Compound & Symmetry & Functional & Result \\
\hline
Mn$_6$Ga$_2$C & No. 225 & PET-OMat-S (machine-learned potential) & lowest optical phonon at the zone centre (negative if imaginary) 145.3 cm⁻¹ \\
Co$_2$Cu & No. 164 & PBEsol & lowest optical phonon at the zone centre (negative if imaginary) 105.8 cm⁻¹ \\
ordered Ge$_{0.5}$Si$_{0.5}$O$_2$ & No. 20 & PBEsol & lowest optical phonon at the zone centre (negative if imaginary) 61.99 cm⁻¹; mean electronic relative permittivity 2.580; long-wavelength refractive index (mean over directions) 1.606 \\
C$_4$H$_{12}$Br$_6$O$_4$Ta$_2$ & No. 2 & rVV10 & lowest optical phonon at the zone centre (negative if imaginary) 27.87 cm⁻¹ \\